First-principles data

We ran r2SCAN+U on Cu3ZnCo4O12 [Im-3] and found that its bare intraband plasma frequency ħω_p is 1.55 eV, its smallest eigenvalue of the unscreened plasma frequency tensor is 1.50 eV, its lowest bulk plasmon energy is 8.05 eV, its solar absorptivity of the opaque material is 69 %, its visible transmittance T_vis at a film thickness of 10 nm is 43 % and its mean ε2 over 800–2500 nm (interband only, no Drude term) is 2.0.